DFT results

[LDA] InAlS3 (R-3, rhombohedral), Cd_In, 25% Cd: theoretical widest band gap in the vicinity of the Fermi level = 1.477 eV, theoretical electronic gap between occupied and empty levels = 0.000 eV
[PET-OMat-S (machine-learned potential)] Al5GaPAs2Sb3 (Pm, monoclinic): E_f = -0.28 eV per atom
[PBEsol] Al4HfZrC5 (R3m), B substituting for C (site 4 of 5), 1 in 15: substitution energy = 2.17 eV
[PBEsol] ScAlN2(010) surface (Cm, monoclinic), 10.2 Å film: theoretical minimum direct band gap = 1.997 eV
[PBE+D3(BJ)] zinc-blende copper(I) chloride(110) surface (F-43m, cubic), 5.8 Å film (remark: doubtful: the cells may differ in a second way, such as a distortion that only some of them made, so their differences needn't come from the stated change): electron affinity = 3.82 eV
[HSE06@PBE] Ga4AlAs5 (Imm2), (100) surface, 8.1 Å film: electron affinity = 3.77 eV
[PBE+D3(BJ)] barium tetrafluorostannate (P4/nmm, tetragonal), two-dimensional (2D) nanosheet, 2 layers: cleavage energy Ecl = 0.27 J/m2
[PET-OMat-S (machine-learned potential)] Ru2GeSi (P21): bulk modulus = 179 GPa